Calculated properties

formula, system, theory, remark, ICOHP_avg(O–Nb) for introduced O bound to 5 Nb (the highest of them more than 0.6 Å above that O) [eV], mean ICOBI per O–Nb bond for added O coordinated to 5 Nb and lying more than 0.6 Å below at least one of them
"initially bare Nb(110), after adsorbing 19.6 O per nm²", 0.92 nm² cell, r2SCAN+rVV10, "a rebuilt layer, which a real surface needn't reach; from a provisional projection", -3.05, 0.36